* C2 Si1 Ti1 in P-4m2, no. 115: MACE-MPA-0 (machine-learned potential) lowest optical phonon frequency at Γ (imaginary shown as negative) 118.9 cm^-1
* Al3 Pd5 in Cmmm, no. 65: PET-OMAD-S (machine-learned potential) (remark: without LO-TO splitting) highest phonon wavenumber at q = 0 (without LO–TO splitting) 356 cm^-1